Simulation summary

At the rev-vdW-DF2 level, Rh in place of one Si atom 3.1 Å below the Ni-terminated δ-Ni2Si(100) surface (axes b < a < c) (remark: a whole plane shifted sideways, so it may depend on the slab's size) shows a height of Rh above the clean surface's top atoms of -2.91 Å, a displacement of Rh from the lattice site of 0.20 Å, a distance from Rh to the nearest Ni of 2.40 Å, a distance from Rh to the nearest Si of 2.42 Å, a Bader charge of Rh of -0.40 e and a largest displacement of a host atom of 0.74 Å.